First-principles data

Calculations on HfGeO4 (space group I-4m2) (in the unit cell of HfSnO4) with HSE06+BSE yield an exciton binding energy (lowest direct state) of 0.565 eV, an energy of the first bright exciton of 3.325 eV and a RI at 589 nm (incl. excitons) of 2.152.

With vdW-DF-cx, we obtain for Sr2BiI (space group R-3m) a hole effective mass mh* harmonically averaged over directions of 0.368 mₑ.

Calculations on BaSrPF (space group P4/nmm) with r²SCAN (remark: without LO-TO splitting) yield a highest phonon wavenumber at q = 0 (without LO–TO splitting) of 244 1/cm.

With rSCAN, we obtain for CsLiCuAgBr4 (space group C2) (remark: doubtful: it includes the strain energy of another functional's geometry) a formation energy of -1.2 eV/atom.

With BLYP, we obtain for Ti2Se3 (space group R-3c) (+1% isotropic strain within the (0001) plane) a near-Fermi-level density of states (DOS, window half-width ≈ 0.2 eV) of 0.724 states/eV per atom.

Calculations on LiAlS2O8 (space group C2/m) with MS-PBEl (remark: doubtful: it relaxed to a cell whose proportions differ from the given one's by over 8%) yield a hole effective mass mh* harmonically averaged over directions of 2.354 mₑ.

With LDA, we obtain for LaAgCuGa3 (space group P-6m2) an average volume per atom of 18 Å3/atom.

Calculations on Sr2Au3Ge (space group R-3m) (under biaxial strain of +1.5% in the (0001) plane, other dimensions fixed) with WC yield a near-Fermi-level density of states (DOS, window half-width ≈ 0.2 eV) of 0.411 states/eV per atom.

With PET-MAD-S 1.6+D3(BJ) (machine-learned potential), we obtain for Y4Se3SCl4 (space group Fmm2) an average volume per atom of 28 Å3/atom.

With WC, we obtain for Ta3NbV2C6 (space group P4mm) a near-Fermi-level density of states (DOS, window half-width ≈ 0.4 eV) of 0.457 states/eV per atom.

With HSE06, we obtain for VHf2WC4 (space group Pmmm) (remark: doubtful: it includes the strain energy of another functional's geometry) a formation energy of -0.5 eV/atom.

With HSE06, we obtain for ordered Mg0.25Cd0.25Zn0.5 (space group I4/mmm) a frequency of the lowest Γ-point optical mode (negative values denote imaginary frequencies) of 95.44 1/cm.